First-principles data

PBEsol predicts that CsRbLiInH6 (P3m1) has an enthalpy of formation of -0.2 eV/atom.
PET-OMat-S (machine-learned potential) gives V4CrFe (P4/mmm) a lowest optical-branch frequency at the BZ center (negative for an imaginary mode) of 109.4 cm-1.
rSCAN predicts that Ti3Nb2Zn (Cmmm) (remark: doubtful: it includes the strain energy of another functional's geometry) has an enthalpy of formation of 0.0 eV/atom.
HSE06 predicts that wulfenite (PbMoO4) (at a pressure of 12 GPa) has a calculated energy band gap of 2.8 eV.
r2SCAN+rVV10 gives MnGa4 (Im-3m) an atomic volume of 17 Å3/atom.
PET-MAD-S 1.6+D3(BJ) (machine-learned potential) gives PoO2 (Fm-3m) (+3% biaxial strain in the (001) plane) (remark: without LO-TO splitting) a highest Γ-point phonon frequency of 473 cm-1.
r2SCAN+SOC predicts that W2VSi2 (P4/mbm) has an atomic volume of 14 Å3/atom.
PET-MAD-S 1.6 (machine-learned potential) gives La4Zr4Bi3Pb (I4mm) an enthalpy of formation of -0.7 eV/atom.